DFT results

Ca2ZnC3N6 (C2/m), at 16 GPa; N12; mean atomic volume 10.8 Å³ per atom
HfTi2S5Se (P3m1); rVV10; mean atomic volume 21.2 Å³ per atom
LaLuO3 (P-6m2); DFT-PBEsol; hole effective mass mh* harmonically averaged over directions 1.742 m0; G_VRH 39.26 GPa; VRH Young's modulus 105.3 GPa; C11 144.7 GPa; C12 94.71 GPa
PdCo8 (I4/mmm); DFT-r2SCAN; lowest zone-centre optic mode frequency (negative when imaginary) 148.4 cm^-1
MoAs (P-6m2), -3% [0001] uniaxial strain; DFT-r2SCAN; mean atomic volume 16.0 Å³ per atom
V2Al (Cmcm); PET-OMat-S (machine-learned potential); lowest zone-centre optic mode frequency (negative when imaginary) 141.5 cm^-1
Heusler CeAg2In; SevenNet-0 (machine-learned potential) (remark: without LO-TO splitting); highest phonon wavenumber at q = 0 (without LO–TO splitting) 104 cm^-1
NaAgAl2S4 (I-4); DFT-PBEsol; me* 0.24 m0
Sc4Co (P-1); vdW-DF3-opt1; mean atomic volume 19.9 Å³ per atom
Cs2RbTlPd2S4 (Cm), +1.12% [001]/[010] shear strain; DFT-r2SCAN; elastic strain energy 0.250 meV per atom; shear stress 0.253 GPa
W4PdSi5 (P4/mmm); PET-MAD-S 1.6 (machine-learned potential); lowest zone-centre optic mode frequency (negative when imaginary) 55.98 cm^-1
TiSTe (P-3m1); r2SCAN+rVV10; lowest zone-centre optic mode frequency (negative when imaginary) 32.36 cm^-1
ZnSiSb2 (I-42d), -0.5% biaxial strain in the (100) plane; DFT-PBEsol; elastic strain energy 0.376 meV per atom; average in-plane stress (tensile positive) -0.448 GPa
ordered chalcopyrite ZnSnP2, +1.5% [110] uniaxial strain; DFT-r2SCAN; avg. transverse strain εT -0.358 %
TiSn2O6 (P-31m); r2SCANh; calculated smallest valence-to-conduction band gap at the same k-point 3.874 eV
K2RbOBr (P4/mmm); DFT (LDA); calculated energy gap 0.51 eV